rev-vdW-DF2//r2SCAN+rVV10 run on reconstructed, initially bare β-Ga2O3(010) surface with 0.7 HCl/nm² adsorbed, reaction HCl(g) → HCl(surface, split or whole), in-plane supercell area: 1.37 nm2 (remark: not checked against measurements; a rebuilt layer, which a real surface needn't reach) finished: mean reaction energy (from zero up to this coverage) = -2.06 eV
RPBE//r2SCAN+rVV10 run on Ir(111) slab, initially bare, with I surface coverage of 3.9 atoms per square nanometre, reaction I(g) → I(surface), in-plane supercell area: 0.76 nm2 (remark: r2SCAN+rVV10 missed its lab check) finished: mean reaction energy (from zero up to this coverage) = -2.20 eV
r2SCAN+rVV10 run on surface formed by adsorbing 0.9 F per nm² on clean NiSi(010) (Miller indices in the Pnma cell whose shortest axis is b), reaction F(g) → F(surface), in-plane supercell area: 1.13 nm2 (remark: not checked against measurements; a rebuilt layer, which a real surface needn't reach; the starting surface has a lower form) finished: mean reaction energy (from zero up to this coverage) = -5.57 eV
RPBE//r2SCAN+rVV10 run on hydroxylated m-HfO2(001) [7.6 bridging OH nm⁻², 7.6 OH nm⁻² → Br], reaction OH(surface) + 1/2 Br2(g) → Br(surface) + 1/2 O2(g) + 1/2 H2(g), in-plane supercell area: 1.05 nm2 (remark: not checked against measurements) finished: mean reaction energy (from zero up to this coverage) = 2.25 eV
RPBE//r2SCAN+rVV10 run on TiN(111), with a full layer of O in the places of the next N, after adsorbing 9.7 F per nm², reaction HF(g) → F(surface) + 1/2 H2(g), 0.93 nm² cell (remark: not checked against measurements; a rebuilt layer, which a real surface needn't reach) finished: mean reaction energy (from zero up to this coverage) = -0.67 eV
rev-vdW-DF2//r2SCAN+rVV10 run on Ag(111) slab, initially bare, with Cl surface coverage of 20.8 atoms per square nanometre, reaction 1/2 Cl2(g) → Cl(surface), in-plane supercell area: 0.86 nm2 (remark: r2SCAN+rVV10 missed its lab check; a rebuilt layer, which a real surface needn't reach) finished: mean reaction energy (from zero up to this coverage) = -1.13 eV, mean reaction energy (from 13.9 per nm² up to this coverage) = -0.91 eV
r2SCAN+rVV10 run on Cu(100) slab, initially bare, with Cl surface coverage of 11.8 atoms per square nanometre, reaction HCl(g) → Cl(surface) + 1/2 H2(g), in-plane supercell area: 1.01 nm2 (remark: this method missed its lab check; a rebuilt layer, which a real surface needn't reach) finished: mean reaction energy (from zero up to this coverage) = -0.90 eV
r2SCAN+rVV10 run on initially unpassivated, dimerized diamond (100) in the symmetric (2×1) structure, after adsorbing 15.8 hydrogen atoms per nm², reaction 1/2 H2(g) → H(surface), in-plane supercell area: 1.01 nm2 (remark: this method missed its lab check on metals; r2SCAN+rVV10's magnetism here may be an artefact) finished: mean reaction energy (from zero up to this coverage) = -2.01 eV, mean reaction energy (from 11.9 per nm² up to this coverage) = -1.94 eV
HSE06//r2SCAN+rVV10 run on AlN(10-10), with one OH on each top Al and one H on each top N, after replacing 6.5 OH per nm² by F, reaction OH(surface) + HF(g) → F(surface) + H2O(g), 0.93 nm² cell (remark: not checked against measurements; the starting surface has a lower form) finished: mean reaction energy (from zero up to this coverage) = -0.48 eV, mean reaction energy (from 4.3 per nm² up to this coverage) = -0.49 eV
rev-vdW-DF2//r2SCAN+rVV10 run on initially bare Al(111), after adsorbing 4.8 Br per nm², reaction Br(g) → Br(surface), 0.83 nm² cell (remark: r2SCAN+rVV10 missed its lab check; a rebuilt layer, which a real surface needn't reach) finished: mean reaction energy (from zero up to this coverage) = -3.03 eV
RPBE//r2SCAN+rVV10 run on Au(100) slab, initially bare, with Br surface coverage of 5.9 atoms per square nanometre, reaction 1/2 Br2(g) → Br(surface), in-plane supercell area: 1.34 nm2 (remark: r2SCAN+rVV10 missed its lab check) finished: mean reaction energy (from zero up to this coverage) = -0.68 eV, mean reaction energy (from 3.0 per nm² up to this coverage) = -0.58 eV
RPBE//r2SCAN+rVV10 run on H-terminated Si(110) (one H per top Si atom) with 9.6 H per nm² replaced by F, reaction H(surface) + 1/2 F2(g) → F(surface) + 1/2 H2(g), in-plane supercell area: 1.25 nm2 (remark: r2SCAN+rVV10 missed its lab check on metals) finished: mean reaction energy (from zero up to this coverage) = -3.46 eV
r2SCAN+rVV10 run on Ni(111) slab, initially bare, with S surface coverage of 19.2 atoms per square nanometre, reaction S(g) → S(surface), in-plane supercell area: 0.62 nm2 (remark: this method missed its lab check; a rebuilt layer, which a real surface needn't reach; its electronic state is in doubt) finished: mean reaction energy (from zero up to this coverage) = -4.33 eV
r2SCAN+rVV10 run on Ru(0001) slab, initially bare, with Cl surface coverage of 4.0 atoms per square nanometre, reaction 1/2 Cl2(g) → Cl(surface), in-plane supercell area: 0.76 nm2 (remark: this method missed its lab check) finished: mean reaction energy (from zero up to this coverage) = -2.83 eV, mean reaction energy (from 1.3 per nm² up to this coverage) = -2.84 eV
HSE06//r2SCAN+rVV10 run on surface obtained from bare a-InGaZnO4 by exchanging 1.7 O per nm² for 2 Cl apiece, reaction O(surface) + Cl2(g) → 2 Cl(surface) + 1/2 O2(g), in-plane supercell area: 1.16 nm2 (remark: not checked against measurements; one patch of a glass that a learned potential made) finished: mean reaction energy (from zero up to this coverage) = -1.99 eV
rev-vdW-DF2//r2SCAN+rVV10 run on restructured amorphous Al2O3 bearing OH groups, of which 5.4 per nm² have been replaced with chlorine, reaction OH(surface) + HCl(g) → Cl(surface) + H2O(g), in-plane supercell area: 1.11 nm2 (remark: not checked against measurements; a rebuilt layer, which a real surface needn't reach; one patch of a glass that a learned potential made) finished: mean reaction energy (from zero up to this coverage) = 0.06 eV, mean reaction energy (from 3.6 per nm² up to this coverage) = 0.27 eV
rev-vdW-DF2//r2SCAN+rVV10 run on F-covered Ge(100) at 15.6 F atoms/nm², starting from the clean p(2×2) buckled-dimer surface, reaction 1/2 F2(g) → F(surface), in-plane supercell area: 1.28 nm2 (remark: r2SCAN+rVV10 missed its lab check on metals; a rebuilt layer, which a real surface needn't reach) finished: mean reaction energy (from zero up to this coverage) = -3.27 eV, mean reaction energy (from 12.5 per nm² up to this coverage) = -3.08 eV
RPA@PBEsol//r2SCAN+rVV10 run on Si0.5Ge0.5(100)-(2×1) with one H per dimer atom, after F substitution of 1.6 H per nm², reaction H(surface) + HF(g) → F(surface) + H2(g), in-plane supercell area: 1.23 nm2 (remark: r2SCAN+rVV10 missed its lab check on metals; one random arrangement of the alloy) finished: mean reaction energy (from zero up to this coverage) = -0.97 eV
r2SCAN+rVV10 run on β-phase Si3N4(0001) with 6.0 nm⁻² NH2 and 6.0 nm⁻² NH, with 6.0 nm⁻² NH2 exchanged for F, reaction NH2(surface) + 1/2 F2(g) → F(surface) + 1/2 N2(g) + H2(g), in-plane supercell area: 1.50 nm2 (remark: not checked against measurements) finished: mean reaction energy (from zero up to this coverage) = -2.83 eV
RPBE//r2SCAN+rVV10 run on α-cristobalite SiO2(101) surface carrying 4.9 fluorine atoms per nm² on which 1.8 oxygen atoms per nm² have then been exchanged for 2 F apiece, reaction O(surface) + F2(g) → 2 F(surface) + 1/2 O2(g), in-plane supercell area: 1.63 nm2 (remark: not checked against measurements) finished: mean reaction energy (from zero up to this coverage) = -3.54 eV
r2SCAN+rVV10 run on Mo(100) slab, initially bare, with S surface coverage of 10.1 atoms per square nanometre, reaction H2S(g) → S(surface) + H2(g), in-plane supercell area: 0.79 nm2 (remark: this method missed its lab check; r2SCAN+rVV10's magnetism here may be an artefact) finished: mean reaction energy (from zero up to this coverage) = -2.93 eV
RPBE//r2SCAN+rVV10 run on hydroxylated m-ZrO2(-111) [4.5 bridging OH nm⁻², 3.0 OH nm⁻² → Br], reaction OH(surface) + 1/2 Br2(g) → Br(surface) + 1/2 O2(g) + 1/2 H2(g), in-plane supercell area: 1.33 nm2 (remark: not checked against measurements) finished: mean reaction energy (from zero up to this coverage) = 1.48 eV
RPBE//r2SCAN+rVV10 run on initially bare rutile TiO2(110), after adsorbing 0.9 HBr per nm², reaction HBr(g) → HBr(surface, split or whole), 1.15 nm² cell (remark: not checked against measurements; sensitive to the slab's thickness) finished: mean reaction energy (from zero up to this coverage) = -0.74 eV
r2SCAN+rVV10 run on hydroxylated wz-ZnO(0001) with a bridging OH density of 5.6 nm⁻², after HF adsorption to 3.7 nm⁻², reaction HF(g) → HF(surface, split or whole), in-plane supercell area: 1.08 nm2 (remark: not checked against measurements; a rebuilt layer, which a real surface needn't reach; the polar slab has an unscreened field) finished: mean reaction energy (from zero up to this coverage) = -1.71 eV, mean reaction energy (from 1.9 per nm² up to this coverage) = -1.62 eV